According to GGA-PBEsol, tetragonal Ta2WRu (P4/mmm, tetragonal) has a D(E) averaged from about 0.2 eV below to about 0.2 eV above EF of 0.438 states/eV per atom, an average vF of 3.823 10⁵ m/s, a VRH shear modulus G of 108.0 GPa, a Hill-averaged Young's modulus of 285.9 GPa, a c11 of 432.9 GPa and a c12 of 208.3 GPa.